Calculated properties

- Ta-Ni compound Ta₂Ni₃ in P4/nmm: GGA-PBEsol E_f -0.31 eV atom⁻¹
- ZrHf₂Se (zirconium hafnium selenide) in Cmcm: BEEF-vdW (remark: doubtful: it includes the strain energy of another functional's geometry) E_f -0.57 eV atom⁻¹
- HfZrGe₂ (hafnium zirconium germanide) in P2₁/m, 4 + 4 superlattice: optB88-vdW (remark: doubtful: it includes the strain energy of another functional's geometry) E_f -0.65 eV atom⁻¹
- LaNiGe₂ (lanthanum nickel germanide) in Cmcm: HSE06 E_f -0.85 eV atom⁻¹
- Cr-Au compound Cr₃Au in Pm-3n: GGA-PBEsol E_f 0.30 eV atom⁻¹
- Ag₂AlGaO₄ (silver aluminum gallium oxide) in P-3m1, 3 + 3 superlattice: r²SCAN E_f -1.80 eV atom⁻¹
- CaRu2SiGe in I4mm: RPA@r²SCAN E_f -0.57 eV atom⁻¹
- Sc2MnFeCoAl in P2/m, 2 + 2 superlattice: PET-OMat-S (machine-learned potential) E_f -0.33 eV atom⁻¹
- V-Cr-Al compound V₂CrAl in P4₂/mmc: SCAN (remark: doubtful: it includes the strain energy of another functional's geometry) E_f -0.13 eV atom⁻¹
- Ti2CoRhCu2 in C2/m, 2 + 2 superlattice: r²SCAN E_f -0.36 eV atom⁻¹
- CaMnAsH in P4/nmm: r²SCAN (remark: doubtful: it includes the strain energy of another functional's geometry) E_f -0.68 eV atom⁻¹
- Y₂Si₃Ge₃ in C2/m, 2 + 2 superlattice: MACE-MPA-0 (machine-learned potential) E_f -0.39 eV atom⁻¹
- Al₂Ga₂Se₃STe₂ in Cm, 1 + 1 superlattice: MS2 (remark: doubtful: it includes the strain energy of another functional's geometry) E_f -0.70 eV atom⁻¹
- Mn-Fe-Al compound MnFeAl₄ in P4/mmm: LDA (remark: doubtful: it includes the strain energy of another functional's geometry) E_f -0.33 eV atom⁻¹
- ZrTl6 in Fm-3m: PET-MAD-S 1.6 (machine-learned potential) E_f 0.03 eV atom⁻¹
- RhAuCd2In2 in P4mm, 3 + 3 superlattice: r²SCAN E_f -0.24 eV atom⁻¹
- Ti-Mo-Cu compound TiMoCu in P4/nmm: SevenNet-l3i5 (machine-learned potential) E_f -0.18 eV atom⁻¹
- Ir-Ga-Sn-Pb compound Ir₄GaSn₂Pb in P-6m2, 1 + 1 superlattice: vdW-DF-cx (remark: doubtful: it includes the strain energy of another functional's geometry) E_f 0.08 eV atom⁻¹
- Zr-Sn-Pt compound Zr₂SnPt in C2/m, 2 + 2 superlattice: GGA-PBEsol E_f -0.78 eV atom⁻¹
- SiGeS₄ in P2₁: vdW-DF-C09 (remark: doubtful: it includes the strain energy of another functional's geometry) E_f -0.66 eV atom⁻¹
- SrCaNi₂Sn₂Ge₄ in Amm2, 1 + 1 superlattice: r²SCAN E_f -0.40 eV atom⁻¹
- MgRuZn in Amm2: PET-OMat-S (machine-learned potential) E_f 0.02 eV atom⁻¹
- Ta₂Rh₂Cu₂Ni₃Pt₃ in R3m, 1 + 1 superlattice: r²SCAN E_f -0.16 eV atom⁻¹
- CrB-type ZrPt: r²SCAN (remark: doubtful: it includes the strain energy of another functional's geometry) E_f -1.22 eV atom⁻¹ [lab value: formation enthalpy -190 kJ/mol]